First-principles data

## Ag6As2O6SeS (R3)
r2SCAN+D3(BJ) results
softest optical mode frequency at q = 0 (negative if unstable): 27.07 cm⁻¹

## Ti2GeC MAX phase
PBEsol results
softest optical mode frequency at q = 0 (negative if unstable): 98.31 cm⁻¹